{"formula": "gas-phase oxidative-addition pathway from RhCl(CO) + HBr to RhHBrCl(CO)", "xc": "ωB97X-D3(BJ)", "product Br-H distance for the bond that was broken [angstrom]": 2.83, "MBO of the broken Br–H bond in the product": 0.00, "r_Rh–Br (new bond, product geometry) [angstrom]": 2.38, "Mayer's bond order for the new rhodium-bromine bond in the reaction product": 0.95, "r_Rh–H (new bond, product geometry) [angstrom]": 1.49, "Mayer's bond order for the new rhodium-hydrogen bond in the reaction product": 0.90}
{"formula": "the gas-phase abstraction SiCl(CH3)3 + Br → SiCl(CH2)(CH3)2 + HBr", "xc": "ωB97X-D3(BJ)", "Br-H distance (new bond, second product) [angstrom]": 1.42, "Mayer bond order of the second product's new bromine–hydrogen bond": 0.99, "Hirshfeld charge of the bromine atom in the second product [e]": -0.10}
{"formula": "gas-phase oxidative addition IrCp(CO) + HBr → IrHCpBr(CO)", "xc": "ωB97X-D3(BJ)", "product Br-H distance for the bond that was broken [angstrom]": 2.76, "MBO of the broken Br–H bond in the product": 0.02, "r_Ir–Br (new bond, product geometry) [angstrom]": 2.47, "Mayer's bond order for the new iridium-bromine bond in the reaction product": 0.77, "r_Ir–H (new bond, product geometry) [angstrom]": 1.57, "Mayer's bond order for the new iridium-hydrogen bond in the reaction product": 0.86}
{"formula": "the transition state of the gas-phase oxidative addition Ir(acac)(CO)2 + HBr → IrH(acac)Br(CO)2", "case": "singlet path; acac: acetylacetonate", "xc": "ωB97X-D3(BJ)", "r(Br–H) for the bond being broken [angstrom]": 1.84, "order of the breaking bromine-hydrogen bond from Mayer analysis": 0.39, "r(Ir–Br) for the bond being formed [angstrom]": 2.77, "Mayer bond index for the forming Ir-Br bond": 0.43, "r(Ir–H) for the bond being formed [angstrom]": 1.62, "Mayer bond index for the forming Ir-H bond": 0.59}